| Compound | Space group | Case | Theory | Result |
|---|---|---|---|---|
| CdHgS2 | #8 | +0.5% [100] uniaxial strain | AM05 | hole conductivity effective mass (directional harmonic mean) 0.184 m_0; total energy per atom referenced to zero strain 0.092 meV atom⁻¹; uniaxial tensile stress (negative in compression) 0.230 GPa |
| ZrCoP | #216 | - | PBEsol | hole conductivity effective mass (directional harmonic mean) 1.217 m_0; polycrystalline shear modulus in the Voigt-Reuss-Hill approximation 89.27 GPa; VRH-averaged elastic modulus E 230.4 GPa; elastic stiffness c11 319.8 GPa; elastic stiffness c12 115.4 GPa |